{"compound": "clean (111) surface of copper", "system": "surface Cu atom (bonded to H and 9 Cu, and to Ge of the adsorbate; 0.1 Å above the adsorbate-free surface's top heavy atom; one of 2 alike) beside intact adsorbed Ge2H6, coverage 1.14 per nm²", "method": "RPBE ΔSCF on r2SCAN+rVV10 geometries", "remark": "its lab check passed, but had no case like this; partly dissociated, with a bond stretched by over 18%; at best metastable, as a reacted form is lower", "E_B(Cu 2p3/2) (E_F = 0, calibrated to one experimental line) [eV]": 933.17, "Cu 2p3/2 binding energy shift relative to the substrate peak [eV]": 0.36}